| Crystal | Space group | Case | Theory | Remark | Result |
|---|---|---|---|---|---|
| beta-Ga2O3 | - | (Mg_Ga–Zn_Ga) defect complex, charge -1, spin 1/2, on the Ga site with 4 O at a mean 1.84 Å and the Ga site with 6 O at a mean 2.00 Å, about C1 symmetry, nucleus: Ga with 4 O at 1.81 to 1.88 Å, 1.88 Å from the atom with the most spin | PBEsol on HSE06 geometries | - | nuclear quadrupole coupling constant (NQCC) of gallium-69 19.0 MHz; ∫(ρ↑ − ρ↓) dV over the atom's Voronoi cell -0.004 electrons |
| alpha-GaN | - | (As_N–Fe_Ga) defect complex, charge +2, spin 5/2, about Cs symmetry, nucleus: Ga with 3 N at 1.89 to 1.90 Å and 1 As at 2.42 Å, 4.0 Å from the atom with the most spin, mean of 2 alike | DD-PBE0 on HSE06 geometries | a state with opposed spins is lower; not HSE06's ground state | nuclear quadrupole coupling constant (NQCC) of gallium-69 49.1 MHz; ∫(ρ↑ − ρ↓) dV over the atom's Voronoi cell 0.037 electrons |
| InGaZnO4 | P2/m | W on In's site next to a vacancy of Ga, Ga and Zn ordered in rows, charge -1, spin 1/2, on the In site with 6 O at a mean 2.19 Å, about C1 symmetry, nucleus: Ga with 5 O at 1.79 to 2.14 Å, 3.62 Å from the atom with the most spin | r2SCAN on HSE06 geometries | sensitive to the k-mesh; the sign means little, as η is near 1 | nuclear quadrupole coupling constant (NQCC) of gallium-69 -39.2 MHz |